crystal & space group & case & theory & remark & result \\
\hline
Sr2YAlTe5 & Cmc21 & F on Te's site, site 4a at 0 0.5 0.42 & r2SCAN+rVV10 with HSE06 band edges & further charges may be stable & transition level above valence band (+1/-1) 1.65 eV; transition level below conduction band (+1/-1) 0.11 eV \\
TiSn9O20 & C2/m & self-trapped hole & DFT-r2SCAN & - & trapping energy 0.32 eV; level above valence band 1.43 eV; distortion energy 1.11 eV; hopping barrier 0.27 eV \\
SiC & F-43m & Ge migration by the vacancy mechanism, 3C, on Si's site, paired with a vacancy of Si, charge 0, unpaired electrons: 2 & DFT-HSE06 & - & migration barrier (in all three dimensions) 5.29 eV; top of the highest hop in which the guest moves 4.93 eV \\
ilmenite-type TiSnO3 & R-3 & Eu on Sn's site, in the growth that favours it most & r2SCAN+rVV10 with HSE06 band edges & - & formation energy with Fermi level at valence band top (charge +1) 1.15 eV; formation energy with Fermi level at valence band top (charge 0) 1.20 eV \\
Ga2Ca3P4 (110) surface & C2/c & terminated by P over Ga, from the bulk band edges & DFT-r2SCAN & - & electron affinity 2.60 eV \\
HfCu2Ba2Se5 (10-1) surface & C2/m & terminated by Cu over Se, from the bulk band edges & DFT-HSE06 & - & electron affinity 4.29 eV \\
CuSbSe (201) surface & Pnma & terminated by Cu over Sb & DFT-r2SCAN & - & tensile surface stress averaged over directions 0.4 N/m \\
Rb2Ni(H2P2O7)2·2H2O (001) surface & P-1 & terminated by O over HO & r2SCAN+U & - & outer atoms move out from slab middle (O) -0.01 Å \\
reidite (ZrSiO4) & I4_1/a & fluorine-on-oxygen substitution & r2SCAN with HSE06 band edges & further charges may be stable & unpaired electrons (charge +1) 0.00; unpaired electrons (charge 0) 1 \\
AlZr3 (110) surface & Pm-3m & terminated by half a layer of ZrAl over 2 Zr & DFT-r2SCAN & - & outer atoms move out from slab middle (Zr) -0.15 Å; outer atoms move out from slab middle (Al) -0.16 Å \\
Ca5TeSe4 (110) surface & I4/m & terminated by CaTe over CaSe, from the bulk band edges & r2SCAN+rVV10 & - & ionization energy 5.40 eV \\
Ho(TeO3)Cl & Pnma & (101) surface, ending in O over Te and Cl & DFT-r2SCAN & - & outer atoms move out from slab middle (O) -0.26 Å \\